LDA predicts that rhombohedral Co2Cu5 [R-3m] has a density of states within about 0.2 eV of the Fermi level of 0.515 states/eV per atom, a spin polarisation near the Fermi level of -37.18 % and a largest spin moment on one atom of 1.545 μB.

HSE06 gives orthorhombic Y2CuO4(110) [Cmce] (film thickness 7.4 Å) a density of states within about 0.2 eV of the Fermi level of 0.148 states/eV per atom.

HSE06 predicts that cubic CaMnF6 [Fm-3m] has a net moment of 0.38 μB per atom.

HSE06 gives neutral antisite Au on the Pd sublattice (Au_{Pd}) (site 2 of 3) in monoclinic Pd5AuAl6 [P2/m] (24-atom supercell) a density of states within about 0.4 eV of the Fermi level of 0.204 states/eV per atom.

r²SCAN predicts that orthorhombic Mg2Y3Au3Zn(010) [Amm2] (film thickness 13.0 Å) has a density of states within about 0.2 eV of the Fermi level of 0.796 states/eV per atom.

HSE06 predicts that Te on the Nb site (Te_{Nb}) in pyrochlore Ca2Nb2O7 (1 of 8 replaced) has a calculated widest gap near the Fermi level of 1.193 eV, a calculated gap between filled and empty levels of 0.545 eV, a net spin moment of the cell of 1 μB and a largest spin moment on one atom of 0.173 μB. Experimentally, undoped Ca2Nb2O7 (phase not stated) has a band gap of 4.3 eV (powder).

LDA gives trigonal SrCaZn2Si2 [P-3m1] (remark: doubtful: it includes the strain energy of another functional's geometry) an energy of formation of -0.47 eV per atom.

v2-sregTM gives I on the Te site (I_{Te}) in monoclinic Y4C2Te [P21/m] (1 of 4 replaced) a density of states within about 0.4 eV of the Fermi level of 0.501 states/eV per atom.